Computed values

Q: What does optPBE-vdW give for the (010) surface of Al2BAs3 in Imm2 (5.7 Å film)?
A: The ionization potential is 4.69 eV.

Q: What does LDA give for the (11-20) surface of RbZnP in P-6m2 (10.1 Å film)?
A: The ionization potential is 3.51 eV.